Calculated properties

Task: estimate the r²SCAN with HSE06 band edges result for Ti3Cu4 on c-BN(001) (remark: this method failed its lab check).
Answer: n-type barrier height 3.18 eV and p-type barrier height 2.60 eV

Task: estimate the r²SCAN+rVV10 result for a film of Pt3Ge2(100) on SrAgP(0001).
Answer: d_min (film–substrate) 2.31 Å and potential step due to the interface dipole 0.47 eV